Simulation summary

According to HSE06 ΔSCF on r²SCAN+rVV10 geometries, a surface Zn atom (bonded to 3 O, and to Cl of the adsorbate; 1.7 Å below the adsorbate-free surface's top heavy atom) beside intact adsorbed ZrCl4 on bare a-InGaZnO₄ surface (coverage 0.86 per nm²) (remark: its lab check passed, but had no case like this; one small patch, and a learned potential made the glass) has a core-level Zn 2p3/2 binding-energy shift (relative to the substrate's own line) of 0.58 eV.